Calculated properties

Task: estimate the RPBE//r²SCAN+rVV10 result for the reaction S(g) → S(surface) on S/ZrN(100) with 2.4 S atoms nm⁻² adsorbed on the originally clean surface (0.84 nm² supercell) (remark: not checked against measurements).
Answer: mean reaction energy (from zero up to this coverage) -4.17 eV

Task: estimate the r²SCAN+rVV10 result for a Cl atom (bonded to Nb; Cl-Nb 2.34 Å) of intact adsorbed NbCl5 on Ir(111) with a quarter monolayer of O adsorbed at fcc hollows in a (2×2) pattern (0.98 nm⁻² coverage) (remark: partly dissociated, with a bond stretched by over 18%; at best metastable, as a reacted form is lower; a bond of the surface opens).
Answer: height above the adsorbate-free surface's top heavy atom 3.9 Å